Calculated properties

We ran evGW@r2SCAN on magnesium sulfide (MgS2) (space group Pa-3, no. 205) (+1% biaxial strain in the (001) plane) and found that its calculated min. direct gap is 4.849 eV.
We ran r²SCAN on YAgSSe (space group P21, no. 4) and found that its minimum nearest-neighbour distance for Ag is 2.622 angstrom.
We ran PBEsol+DMFT on iron silicide (FeSi2) (space group P4/mmm, no. 123) and found that its highest long-lived on-site d-electron moment in the paramagnetic (PM) phase is 0.192 Bohr magnetons, its largest unscreened (instantaneous) d-shell local moment is 1.573 Bohr magnetons and its ratio of the quasiparticle effective mass to the band mass is 1.344.
We ran r²SCAN on La2In2SiGe3 (space group P3m1, no. 156) and found that its calculated band gap is 0.00 eV.
We ran HSE06 on ruthenium silicide (Ru2Si) (space group Fm-3m, no. 225) and found that its density of states N(E) averaged over approximately EF ± 0.2 eV is 0.817 states/eV per atom and its ⟨vF⟩ is 6.104 10⁵ m/s.
When gallium aluminum phosphide (GaAl2P3) (space group Imm2, no. 44) (+2% biaxial strain in the (001) plane) is calculated with RS-DDH, the calculated band gap is 1.99 eV.
We ran BLYP on V (space group Im-3m, no. 229) (+1.5% uniaxial strain along [111]) (remark: doubtful: the average over energy may be far from the value at the Fermi level itself, and can even change the other way) and found that its density of states N(E) averaged over approximately EF ± 0.2 eV is 1.931 states/eV per atom.
When potassium aluminum sulfide (KAlS2) (space group C2/c, no. 15) is calculated with r2SCAN+D3(BJ), the calculated band gap is 4.06 eV.